First-principles data

Within GGA-PBEsol, MoAl<sub>2</sub> [No. 63] is found to have an average volume per atom of 15 A^3/atom.
Within r²SCAN, Pd<sub>4</sub>Sn [No. 65] is found to have an average volume per atom of 17 A^3/atom.
Y<sub>3</sub>Ru<sub>2</sub>Pt [No. 123] was studied in r²SCAN, where its average volume per atom equals 20 A^3/atom.
AuSiAs [R3m] (+1.5% uniaxial strain along [11-20]) was studied in PET-OMAD-S (machine-learned potential), where its average volume per atom equals 22 A^3/atom.
Within MACE-MPA-0 (machine-learned potential), Ca<sub>2</sub>NiPtGa [No. 44] (external pressure of 4.5 GPa) is found to have an average volume per atom of 19 A^3/atom.
Within LDA, HfTiSe<sub>2</sub>Te<sub>2</sub> [No. 156] is found to have an average volume per atom of 24 A^3/atom.
Within GGA-PBEsol, La<sub>3</sub>Bi<sub>6</sub>SbAs<sub>2</sub> [No. 12] is found to have an average volume per atom of 28 A^3/atom.
HfVTi2N4 [Cmmm] was studied in GGA-PBEsol, where its average volume per atom equals 10 A^3/atom.